Task: estimate the DFT (r2SCAN) result for Mg4P6N12Se in I-43m, no. 217.
Answer: Mg-projected mean phonon frequency 305 1/cm, P-projected mean phonon frequency 592 1/cm, N-projected mean phonon frequency 671 1/cm and Se-projected mean phonon frequency 144 1/cm

Q: What does r2SCAN+rVV10 give for Cu4ZrTe4 in I-42m, no. 121 (T = 600 K)?
A: The percentage ratio of third-order to harmonic forces under classical thermal sampling is 27, the 4ph percentage of the scattering rate of heat-carrying modes is 17 and the off-diagonal contribution to lattice thermal conductivity in percent is 8.

Task: estimate the DFT (r2SCAN) result for PbRe2O8 (lead perrhenate) in P31m, no. 157.
Answer: stiffness matrix element C11 66.1 GPa, stiffness matrix element C12 35.3 GPa, stiffness matrix element C13 13.3 GPa, stiffness matrix element C33 24.9 GPa, stiffness matrix element C44 12.9 GPa and stiffness matrix element C15 5.0 GPa

Task: estimate the r2SCAN+rVV10 result for Rb6AlSb3 in P21/m.
Answer: u_rms(Rb) along a at 298 K 0.191 Å, square root of the b-axis mean-square displacement of Rb at 298 K 0.175 Å, 298 K rms displacement ⟨u_c²⟩^(1/2) of rubidium atoms 0.182 Å, u_rms(Al) along a at 298 K 0.138 Å, square root of the b-axis mean-square displacement of Al at 298 K 0.129 Å and 298 K rms displacement ⟨u_c²⟩^(1/2) of aluminum atoms 0.134 Å

Task: estimate the DFT (r2SCAN) result for AgCuCdSiSe4 in I-4, no. 82.
Answer: Ag root mean square displacement (1D RMSD) at 298 K 0.175 Å, Cu root mean square displacement (1D RMSD) at 298 K 0.150 Å, Cd root mean square displacement (1D RMSD) at 298 K 0.142 Å, Si root mean square displacement (1D RMSD) at 298 K 0.100 Å and Se root mean square displacement (1D RMSD) at 298 K 0.117 Å

Q: What does r2SCAN+rVV10 give for Sr4PbI4 in C2/m, no. 12?
A: The energy above hull (E_hull) is 0.0 meV/atom, the atomization energy per atom is 3.39 eV atom⁻¹, the crystal density is 4.64 g/cm3 and the energy of formation including the spin-orbit interaction is -1.532 eV atom⁻¹.

Q: What does r2SCAN+U give for YNiO3 in Pnma?
A: The d_NN(Ni–O) is 1.93 Å and the d_NN(Y–O) is 2.25 Å.

Task: estimate the HSE06 + spin-orbit coupling result for holes in the valence band of RuBr3 (ruthenium(III) bromide) in Pmmn, no. 59.
Answer: thermoelectric power at 600 K and a carrier density of 1e+18 cm⁻³ 806 μV K⁻¹, thermoelectric power at 600 K and a carrier density of 1e+19 cm⁻³ 610 μV K⁻¹, thermoelectric power at 600 K and a carrier density of 1e+20 cm⁻³ 412 μV K⁻¹ and thermoelectric power at 600 K and a carrier density of 1e+21 cm⁻³ 214 μV K⁻¹

Q: What does DFT (r2SCAN) give for Na2AlSi3O8(OH) in P-1, no. 2 (T = 300 K)?
A: The frequency below which phonons contribute 50% of κ_L in 100 nm grains is 72 1/cm and the frequency below which phonons contribute 90% of κ_L in 100 nm grains is 428 1/cm.

Q: What does r2SCAN + spin-orbit coupling give for n-type conduction in KYHP3O10 in P-1, no. 2?
A: The thermoelectric power at room temperature and a carrier density of 1e+18 cm⁻³ is -415 μV K⁻¹, the thermoelectric power at room temperature and a carrier density of 1e+19 cm⁻³ is -223 μV K⁻¹ and the thermoelectric power at room temperature and a carrier density of 1e+20 cm⁻³ is -75 μV K⁻¹.

Q: What does HSE06 + spin-orbit coupling give for holes in the valence band of SrBiS2F in P4/nmm, no. 129?
A: The thermoelectric power at 600 K and a carrier density of 1e+18 cm⁻³ is 546 μV K⁻¹, the thermoelectric power at 600 K and a carrier density of 1e+19 cm⁻³ is 378 μV K⁻¹, the thermoelectric power at 600 K and a carrier density of 1e+20 cm⁻³ is 178 μV K⁻¹ and the thermoelectric power at 600 K and a carrier density of 1e+21 cm⁻³ is 45 μV K⁻¹.

Q: What does r2SCAN+U give for layered perovskite Sr2VO4?
A: The Sr root mean square displacement (1D RMSD) at 298 K is 0.078 Å, the V root mean square displacement (1D RMSD) at 298 K is 0.061 Å and the O root mean square displacement (1D RMSD) at 298 K is 0.087 Å.